Calculated properties

| Compound | System | Theory | Remark | Result |
|---|---|---|---|---|
| W native oxide, modeled as a-WO$_{3}$ with 4.1 OH/nm² | reaction Ru(tmm)(CO)3 → Ru(tmm)(CO)2* + CO (Ru(tmm)(CO)3 = tricarbonyl(trimethylenemethane)ruthenium) at a full inhibitor layer of butylphosphonic acid (bound by BuPO3H2 + OH* → PC4H10O3* + H2O; 1.4 per nm²), less one molecule per cell,, supercell area of 1.46 nm² | HSE06-D3(BJ)//r²SCAN+rVV10 | not checked against measurements; one patch of a glass that a learned potential made | reaction energy with the products still adsorbed, referenced to the separated reactants 0.48 eV; overall energy change of reaction from isolated reactants to isolated products 0.78 eV |
| reaction CoH* + H* → Co* + H$_{2}$* on Co(0001) | - | r²SCAN+rVV10//rev-vdW-DF2 | this method puts whole depositions too far uphill | reaction energy with each species adsorbed separately 0.60 eV |
| a-Al$_{2}$O$_{3}$ with an OH site density of 7.2 sites/nm² | reaction O-H* + RuCp2 → O-Ru(C5H5)* + CpH (RuCp2 = bis(cyclopentadienyl)ruthenium), supercell area of 1.11 nm² | r²SCAN+rVV10 | not checked against measurements; one patch of a glass that a learned potential made; the slab has a lower form | reaction energy with the products still adsorbed, referenced to the separated reactants 0.58 eV; overall energy change of reaction from isolated reactants to isolated products 1.57 eV; energy of desorption of the volatile product 0.99 eV |
| CH$_{2}$CO(ads) → CH$_{2}$C(ads) + O(ads) on the Ru(10$\bar{1}$5) surface | - | r²SCAN+rVV10//rev-vdW-DF2 | not checked against measurements | reaction energy with each species adsorbed separately -1.17 eV |
| CHOH(ads) → COH(ads) + H(ads) on the Mo(321) surface | - | RPBE//rev-vdW-DF2 | not checked against measurements | reaction energy with each species adsorbed separately -0.74 eV |
| reaction Rh(Me-amd)* → Rh(CH3NC(CH2)NCH3)* + H* on Si-terminated MnP-type RhSi(011) (axes b < a < c) | Me-amd: N,N'-dimethylacetamidinate | optB88-vdW//rev-vdW-DF2 | this method puts whole depositions too far uphill | reaction energy with each species adsorbed separately 0.20 eV |
| reaction Co(iPr-amd)2* + H* → Co(iPr-amd)* + HiPr-amd* on Al/Co-terminated CoAl(110) | HiPr-amd: N,N'-diisopropylacetamidine, iPr-amd: N,N'-diisopropylacetamidinate | rev-vdW-DF2 | this method puts whole depositions too far uphill; the program warned about an electronic state | reaction energy with each species adsorbed separately -0.67 eV |
| bare TiN(100) | reaction APTES → Si(OEt)2(C3H8N)* + OEt* (APTES = (3-aminopropyl)triethoxysilane), 1.16 nm² cell | rev-vdW-DF2//r²SCAN+rVV10 | not checked against measurements; the product is barely a minimum | reaction energy with the products still adsorbed, referenced to the separated reactants -1.74 eV |
| reaction Ir(cod)(Cp)* + O* → Ir(cod)* + cyclo[CH(O)CHCHCHCH]* on Ir(211) | cod: 1,5-cyclooctadiene | rev-vdW-DF2 | this method puts whole depositions too far uphill | reaction energy with each species adsorbed separately -2.81 eV |
| α-cristobalite SiO2(101) with 4.9 single silanols per nm² | reaction O-AlMe(OiPr)* + O → O-AlMe(OCMe2)* + OH (hydrogen abstraction by a radical; following O-H* + AlMe2(OiPr) → O-AlMe(OiPr)* + CH4; the grafted Al is bonded to one O and one OH of the surface), 1.63 nm² cell | RPBE//r²SCAN+rVV10 | not checked against measurements | reaction energy after desorption of the gaseous product, relative to the separated reactants -0.53 eV |
| H-terminated Si(100)-(2×1), one H per dimer atom | etch step (*Si)2SiCl2 → the surface without it + SiCl2(g) (SiCl2 leaving; once the site has reacted with 1 HCl), cell area 1.18 nm² | rev-vdW-DF2//r²SCAN+rVV10 | not checked against measurements | E$_{rxn}$ to the adsorbed product state 2.58 eV |
| reaction Mo(PF3)6* → Mo(PF3)5* + PF3* on Si-terminated tetragonal MoSi2(112) precovered with 15.7 Si per nm² | A = 1.65 nm² | r²SCAN+rVV10//rev-vdW-DF2 | this method puts whole depositions too far uphill; the surface itself rearranges; the layer rearranges into a lower form than its reference; the search may have missed a lower arrangement of the layer; the layer is metastable | reaction energy with each species adsorbed separately -0.61 eV |
| loss of one F atom from adsorbed SiHF$_{2}$ to the surface, forming SiHF* and F*, on Si-terminated TaSi$_{2}$(10$\bar{1}$2) | - | optB88-vdW//rev-vdW-DF2 | not checked against measurements; the surface itself rearranges | reaction energy with each species adsorbed separately -0.07 eV |
| CH$_{2}$OH* → HCHO* + H* on Al/Ni-terminated NiAl(110) | - | optB88-vdW//rev-vdW-DF2 | not checked against measurements | reaction energy with each species adsorbed separately -0.51 eV |
| *Al(N(CH₃)₂)2 + *RhCl₃ → *Al(N(CH₃)₂)2Cl + *RhCl₂ step over the Al–Rh-terminated RhAl (110) facet | - | r²SCAN+rVV10//rev-vdW-DF2 | this method puts whole depositions too far uphill | reaction energy with each species adsorbed separately -1.04 eV |
| β-Si$_{3}$N$_{4}$(0001) surface with OH and NH densities of 6.0 and 6.0 nm⁻², respectively | reaction O-H* + Ru(acac)2(CO)2 → O-Ru(acac)(CO)2* + Hacac (Ru(acac)2(CO)2 = bis(acetylacetonato)dicarbonylruthenium), supercell area of 1.50 nm² | optB88-vdW//r²SCAN+rVV10 | not checked against measurements; the slab has a lower form | reaction energy with the products still adsorbed, referenced to the separated reactants -0.37 eV; overall energy change of reaction from isolated reactants to isolated products 0.68 eV; annealed-surface reaction energy, separated reactants to separated products 0.41 eV; energy of desorption of the volatile product 1.05 eV |
| loss of one H atom from adsorbed C$_{2}$H$_{5}$ to the surface, forming CH$_{3}$CH* and H*, on Al-terminated Al$_{3}$Ta(110) | - | RPBE//rev-vdW-DF2 | not checked against measurements | reaction energy with each species adsorbed separately 0.75 eV |
| iodine loss from adsorbed SiH$_{2}$I (SiH$_{2}$I* → SiH$_{2}$* + I*) on the Ni/Si-terminated NiSi(010) slab with bulk axes b < a < c | - | RPBE//rev-vdW-DF2 | not checked against measurements | reaction energy with each species adsorbed separately -0.76 eV |
| reaction SiClI2* → SiClI* + I* on Si-terminated ZrSi2(021) (axes c < a < b) | - | RPBE//rev-vdW-DF2 | not checked against measurements | reaction energy with each species adsorbed separately -1.02 eV |
| CF$_{3}$C(O)$_{2}$CHC(CF$_{3}$)O(ads) → CF$_{2}$C(O)CHC(CF$_{3}$)(O)O(ads) + F(ads) on the Cu(111) surface | - | rev-vdW-DF2 | not checked against measurements | reaction energy with each species adsorbed separately 0.62 eV |
| the reaction SiClI2* → SiClI* + I* on Si-terminated C54-TiSi2(111) | - | optB88-vdW//rev-vdW-DF2 | not checked against measurements | reaction energy with each species adsorbed separately -0.14 eV |
| fluorinated β-Ga$_{2}$O$_{3}$(010) with 11.6 F/nm² | ligand transfer F* + Si(CH3)4 → CH3* + SiF(CH3)3, which hands CH3 to a top Ga atom (originally bonded to 3 F and 2 O), cell area 1.37 nm² | HSE06-D3(BJ)//r²SCAN+rVV10 | not checked against measurements; the product has a lower form; the surface is metastable, as it has a lower form | ΔE$_{r}$ from isolated reactants to desorbed products 0.02 eV; E$_{des}$(product) 1.58 eV |
| H loss from cyclo[CCH$_{2}$CH$_{2}$CHCHCHCH$_{2}$CH]* to the surface, giving cyclo[CCCH$_{2}$CH$_{2}$CHCHCHCH$_{2}$]* + H*, on Rh(211) | - | rev-vdW-DF2 | not checked against measurements | reaction energy with each species adsorbed separately -0.58 eV |
| bare W(110) | reaction [C2H5O]* + Hf(NMe2)4 → NMe2* + [C2H5O]Hf(NMe2)3 (Hf(NMe2)4 = tetrakis(dimethylamido)hafnium) at a full inhibitor layer of ethanol (bound by EtOH → C2H5O* + ½ H2; 6.7 per nm²), 1.48 nm² cell | r²SCAN+rVV10 | not checked against measurements | reaction energy with the products still adsorbed, referenced to the separated reactants 0.18 eV |
| C$_{2}$H$_{5}$* ⟶ C$_{2}$H$_{4}$* + H* at the Ni-terminated (100) facet of δ-phase Ni$_{2}$Si (lattice constants b < a < c) | - | r²SCAN+rVV10//rev-vdW-DF2 | not checked against measurements | reaction energy with each species adsorbed separately -0.14 eV |
| clean Si(001)-(2×1) with a single substitutional Sn in the top layer, at the nearest equivalent site not directly bonded to the reaction site | reaction AsH3(g) → AsH2* + H* (dissociative adsorption) at the two atoms of one dimer (bare Si and bare Si), surface supercell of 2.36 nm² | r²SCAN+rVV10 | not checked against measurements | energy change on going from the separated reactants to the product -2.46 eV |
| cyclo[CH$_{2}$CH$_{2}$CH$_{2}$CHCH]* → cyclo[CH$_{2}$CH$_{2}$CHCHCH]* + H* on Al/Sc-terminated Al$_{3}$Sc(111) | - | rev-vdW-DF2 | not checked against measurements | reaction energy with each species adsorbed separately 0.16 eV |
| the reaction NO* → N* + O* on Co/Si-terminated CoSi2(110) | - | RPBE//rev-vdW-DF2 | not checked against measurements | reaction energy with each species adsorbed separately -2.36 eV |
| Al(CH$_{3}$CH(CH$_{2}$)CH$_{3}$)(CH$_{2}$CHCH$_{2}$)* → Al(CH$_{2}$CHCH$_{2}$)* + CH$_{3}$CH(CH$_{2}$)CH$_{3}$* over the Al/Ir-terminated IrAl (110) surface | - | rev-vdW-DF2 | this method puts whole depositions too far uphill | reaction energy with each species adsorbed separately 0.35 eV |